DFT results

At the DFT-r2SCAN level, Nd1 Ni2 P2(103) in I4/mmm, tetragonal shows a r2SCAN molecular adsorption energy of CH$_{4}$ of -0.18 eV. At the DFT-r2SCAN level, the (101) surface of LuCuGe in Pnma shows a r2SCAN molecular adsorption energy of CH$_{4}$ of -0.24 eV. At the DFT-r2SCAN level, the (11-21) surface of ScCuGe in P-62m shows a r2SCAN molecular adsorption energy of CH$_{4}$ of -0.35 eV. According to DFT-r2SCAN, Hf1 Mg1 N2(10-14) in R-3m, rhombohedral has a r2SCAN molecular adsorption energy of CH$_{4}$ of -0.11 eV and a CH$_{4}$ dissociated-state energy with the fragments next to each other (r2SCAN meta-GGA) of 0.50 eV. At the DFT-r2SCAN level, Cu1 Ho1 Pb1(10-12) in P6$_{3}$mc, hexagonal shows a r2SCAN molecular adsorption energy of CH$_{4}$ of -0.25 eV. At the DFT-r2SCAN level, Ge2 La1 Ni1(131) in Cmcm, orthorhombic shows a r2SCAN molecular adsorption energy of CH$_{4}$ of -0.23 eV and a CH$_{4}$ dissociated-state energy with the fragments next to each other (r2SCAN meta-GGA) of 0.44 eV. According to DFT-r2SCAN, In1 Ir2 Th2(201) in P4/mbm, tetragonal has a r2SCAN molecular adsorption energy of CH$_{4}$ of -0.19 eV and a CH$_{4}$ dissociated-state energy with the fragments next to each other (r2SCAN meta-GGA) of 0.31 eV. At the DFT-r2SCAN level, Ag1 Pb1 Sc1(10-12) in P6$_{3}$mc, hexagonal shows a r2SCAN molecular adsorption energy of CH$_{4}$ of -0.25 eV.